Calculated properties

| Crystal | Case | Method | Remark | Relative energy of the parent bulk polymorph, referenced to bulk monoclinic P21/c [meV per cation] | Vacuum level (VL) offset of the +P face with respect to the −P face [eV] |
|---|---|---|---|---|---|
| substrate-free ZrO2 film with a thickness of 2 cation layers, cut parallel to the (111) plane of the polar Pca21 crystal | polar axis: c, adsorbates: none | HSE06 on r²SCAN+rVV10 geometries | not checked against measurements | 62.7 | -0.38 |